Formula  Case  Method  Remark  Magnitude of the electrostatic potential step across it [V]  Thickness between its outer atomic planes [Å]
SnS-type monolayer of SnSiS2 (Si and S above, Sn and S below)  P1 structure, lowest found in a 2×2 supercell, polar-phase lattice parameters  r2SCAN+rVV10  not checked against measurements; only roughly relaxed, and may have returned to the polar or another known form  0.92  3.31